Calculated properties

[r²SCAN] C2 Ge3 Si4 Sn1 (space group #8), aluminum on the silicon site (Al_Si) (next to 2 C), substituted fraction x = 1/12: energy of substitution = -1.05 eV
[r²SCAN] Al2 Co2 Si1 (space group #164), cadmium on the aluminum site (Cd_Al), substituted fraction x = 1/12: energy of substitution = 1.93 eV
[r²SCAN] ZrTi6Sn4 (space group C2/m), Sb substituting for Sn (12-fold site), 1 in 12: energy of substitution = -0.47 eV
[mBEEF] K1 La1 O6 Ta2 (space group #225), strontium on the potassium site (Sr_K), substituted fraction x = 1/4 (remark: doubtful: it includes the strain energy of another functional's geometry): energy of substitution = -0.43 eV
[PET-OMat-S (machine-learned potential)] Ca2LaAlN (space group P2/m), Fe substituting for Al, 1 in 6: energy of substitution = 2.39 eV
[HSE] B1 W2 (space group #140), aluminum on the boron site (Al_B), substituted fraction x = 1/8: energy of substitution = 2.24 eV
[HSE] Ca5 Cd1 Cu2 (space group #69), strontium on the calcium site (Sr_Ca) (9-fold site), substituted fraction x = 1/20 (remark: doubtful: it includes the strain energy of another functional's geometry): energy of substitution = 0.13 eV
[mBEEF] Ir2 P2 Sr1 (space group #145), ruthenium on the iridium site (Ru_Ir) (site 1 of 2), substituted fraction x = 1/18 (remark: doubtful: it includes the strain energy of another functional's geometry): energy of substitution = 0.13 eV
[GGA-PBEsol] Cr2 Rh1 (space group #227), manganese on the chromium site (Mn_Cr), substituted fraction x = 1/16: energy of substitution = -0.07 eV
[mBEEF] Cr2 Fe1 Te4 (space group #12), bismuth on the tellurium site (Bi_Te) (5-fold site), substituted fraction x = 1/16 (remark: doubtful: it includes the strain energy of another functional's geometry): energy of substitution = 0.92 eV
[GGA-PBEsol] N4 Ti3 Zr1 (space group #139), carbon on the nitrogen site (C_N) (next to 4 Ti and 2 Zr), substituted fraction x = 1/16: energy of substitution = 1.85 eV
[r²SCAN] Cu1 In1 Mg2 Se4 (space group #8), zinc on the indium site (Zn_In), substituted fraction x = 1/6: energy of substitution = 0.13 eV
[rVV10] Bi3 Sb1 Se3 Te3 (space group #8), hafnium on the bismuth site (Hf_Bi) (site 2 of 3), substituted fraction x = 1/9: energy of substitution = -1.44 eV
[HSE] Co3GaAl3 (space group R-3m), Zn substituting for Ga, 1 in 4 (remark: doubtful: it includes the strain energy of another functional's geometry): energy of substitution = 0.76 eV
[r²SCAN] Ni5Sn7 (space group I4mm), Bi substituting for Sn (site 3 of 3), 1 in 21: energy of substitution = 0.87 eV
[HSE] Ga4 Y3 Zn2 (space group #12), tantalum on the yttrium site (Ta_Y) (site 2 of 2), substituted fraction x = 1/9: energy of substitution = 2.37 eV